{"compound": "TiGe2O6", "space_group": "C2, no. 5", "method": "GW (G0W0 from PBEsol)", "calculated band gap [eV]": 6.3}
{"compound": "NaNO2", "space_group": "Imm2", "system": "(010) surface, 13.6 Å film", "method": "DFT-PBE", "calculated band gap [eV]": 1.9, "measured": "bulk NaNO2 (Imm2): optical gap = 3.14 eV (293 K)"}
{"compound": "Cd2InSbS4Br2", "space_group": "Cm", "method": "PET-MAD-S 1.6 (machine-learned potential)", "remark": "doubtful: the cell and its end members may not have kept one structure", "energy of mixing from CdSbS2Br and CdInS2Br in the C2/m structure [meV/atom]": 42.91}
{"compound": "W2NbS6", "system": "2D sheet", "method": "r2SCAN+D3(BJ)", "density of states within about 0.4 eV of the Fermi level [states/eV per atom]": 0.300}
{"compound": "(010) RhSi surface", "space_group": "P21/c, no. 14", "system": "t_film = 6.9 Å", "method": "DFT (LDA)", "work function [eV]": 4.9}
{"compound": "Cu2TlSe2", "space_group": "I4/mmm", "system": "(100) surface, 5.7 Å film", "method": "BLYP", "remark": "doubtful: it includes the strain energy of another functional's geometry", "surface energy [J/m²]": 0.0}
{"compound": "ordered Sb2S1.5Te1.5", "space_group": "C2/m, no. 12", "system": "2D sheet, 2-layer stack", "method": "PBE+D3(BJ)", "mean distance to the nearest neighbour [Å]": 2.795, "height between the outermost atoms [Å]": 16.80, "mean spacing of the layers [Å]": 9.627}
{"compound": "Ni", "space_group": "Fm-3m", "system": "(110) surface, 6.1 Å film", "method": "MACE-MPA-0 (machine-learned potential)", "surface energy [J/m²]": 3.0, "measured": "Ni (Fm-3m): mean surface energy = 1.86 J/m² (in ultra high vacuum or helium)"}
{"compound": "(10-10) AlN surface", "system": "t_film = 5.4 Å", "method": "DFT-PBEsol", "ionization energy [eV]": 5.8, "measured": "AlN (P63mc): ionisation energy = 9.5 eV (air-exposed epitaxial film, unchanged after sputter and anneal, synchrotron ARUPS)"}
{"compound": "(010) NiPtGeSi surface", "space_group": "Pmc21, no. 26", "system": "t_film = 11.9 Å", "method": "DFT (r2SCAN)", "surface energy [J/m²]": 1.9}
{"compound": "Cd3ZnSe4", "space_group": "P3m1", "system": "(11-20) surface, 8.4 Å film", "method": "DFT-PBEsol", "mean distance to the nearest neighbour [Å]": 2.518, "distance between the film's outermost nuclei [Å]": 6.918, "shortest distance between two atoms [Å]": 2.371}
{"compound": "(110) VGeSi surface", "space_group": "F222, no. 22", "system": "t_film = 4.1 Å", "method": "DFT (r2SCAN)", "work function [eV]": 4.2}
{"compound": "ordered Ge0.875Si0.125", "space_group": "Amm2, no. 38", "system": "neutral hydrogen in an interstitial position (H(i)), supercell of 32 atoms", "method": "MS2", "remark": "doubtful", "net spin moment of the cell [μB]": 0.281, "largest spin moment on one atom [μB]": 0.024}
{"compound": "GeSi2O6", "space_group": "C2, no. 5", "system": "neutral silicon-site vacancy (V(Si)), 36-atom host supercell, chemical potentials taken from the elemental phases", "method": "DFT-PBEsol", "formation energy [eV]": 15.8}
{"compound": "berndtite (SnS2)", "space_group": "P-3m1, no. 164", "method": "MACE-MPA-0+D3(BJ) (machine-learned potential)", "volume [Å³ per atom]": 22}
{"compound": "B9GeAl2Sb12", "space_group": "Cm, no. 8", "system": "two solute atoms near each other", "method": "MACE-MPA-0 (machine-learned potential)", "interaction energy of the pair (negative for attraction) [eV]": -0.197}